Computed values

Formula & Symmetry & System & Theory & Remark & Result \\
\hline
trigonal S₃SeSnTa & No. 156 & - & HSE06 & - & density of states within about 0.2 eV of the Fermi level 0.289 states/eV per atom \\
monoclinic FeNi₁₀Pt & No. 12 & -2.4% axial strain in the [010] direction & HSE06 & - & volume 11.7 Å³/atom \\
orthorhombic AuOSeY & No. 67 & - & HSE06 & without LO-TO splitting & top optical phonon 494 cm-1 \\
orthorhombic CaCo₄Ge₄Sr & No. 65 & - & PET-OMat-S (machine-learned potential) & without LO-TO splitting & top optical phonon 284 cm-1 \\
rhombohedral HgTiO₃ (mercury titanate) & No. 148 & - & HSE06 & - & calculated band gap 3.01 eV \\
cubic Cu₄LiZr & No. 216 & applied [110]–[001] shear of +1.5% & r2SCAN & - & calculated band gap 0.00 eV \\
monoclinic CdHgMgSe₃ & No. 8 & - & HLE16 & - & hole mass (harmonic mean over directions) 0.482 m_e \\
tetragonal AlBaGa₂Zn & No. 119 & - & HSE06 & without LO-TO splitting & top optical phonon 250 cm-1 \\
hexagonal SnTi₂ & No. 189 & - & optPBE-vdW & - & density of states within about 0.2 eV of the Fermi level 1.250 states/eV per atom \\
tetragonal AgPd₂V & No. 123 & - & PBEsol & - & density of states within about 0.2 eV of the Fermi level 0.867 states/eV per atom; mean Fermi velocity 3.883 10⁵ m/s; shear modulus (Hill average) 62.50 GPa; Young's modulus (Hill average) 167.8 GPa; elastic constant C11 286.9 GPa; elastic constant C12 108.8 GPa \\
YNiAs & P63/mmc & - & MACE-MPA-0 (machine-learned potential) & - & volume 18.4 Å³/atom \\
rhombohedral Cd₂S₂Te₃Zn₃ & No. 160 & (0001) in-plane biaxial strain of +2.4%, no out-of-plane cell relaxation & N12 & - & energy relative to the unstrained cell 9.085 meV/atom; mean in-plane stress, positive in tension 2.461 GPa \\